DFT results

Within DFT-PBEsol, Ta3Mo5 (Im-3m) is found to have a ΔEf of -0.16 eV atom⁻¹.

Within PET-OMat-S (machine-learned potential), CuSnTi2 (P4/mmm) is found to have a ΔEf of -0.24 eV atom⁻¹.

Within DFT (LDA), Ir2NbRu (P4/mmm) is found to have a ΔEf of -0.50 eV atom⁻¹.

Within r²SCAN+SOC, ZrVB4 (P6/mmm) is found to have a ΔEf of -0.88 eV atom⁻¹.

Within r²SCAN+D3(BJ), W4S6TeSe (Cm) is found to have a ΔEf of -0.82 eV atom⁻¹.

Within DFT (LDA), IO5Sr2 (C2) (remark: doubtful: it includes the strain energy of another functional's geometry) is found to have a ΔEf of -2.11 eV atom⁻¹.

Within DFT-PBEsol, Ag3Al (I4/mmm) is found to have a ΔEf of -0.09 eV atom⁻¹.

As2Ga4PSb (R3m) was studied in DFT-PBEsol, where its ΔEf equals -0.25 eV atom⁻¹.

Within PET-OMAD-S+D3(BJ) (machine-learned potential), Cd2STe4Zn3 (R3m) is found to have a ΔEf of -0.33 eV atom⁻¹.

Within DFT-HSE06, Ca2AuNi2 (Immm) (remark: doubtful: it includes the strain energy of another functional's geometry) is found to have a ΔEf of -0.29 eV atom⁻¹.

Within r²SCAN+SOC, Al4IrPd2 (Cmmm) is found to have a ΔEf of -0.84 eV atom⁻¹.

Within DFT-PBEsol, Ta8NiSi3 (P422) is found to have a ΔEf of -0.55 eV atom⁻¹.